First-principles data

| formula | space group | case | theory | result |
|---|---|---|---|---|
| Pt3Au5 | P4mm | - | GGA-PBE | heat of formation 0.03 eV/atom |
| Cd2AsI | R3m | on the lattice of Cd2AsBr | SevenNet-l3i5+D3(BJ) (machine-learned potential) | bulk modulus K 38 GPa |
| AgCu2Sn | R3m | - | SevenNet-l3i5 (machine-learned potential) | heat of formation 0.07 eV/atom |
| LiMnF3 | R-3 | -1% biaxial strain in the (11-20) plane | r²SCAN | V/N 10.8 Å3/atom |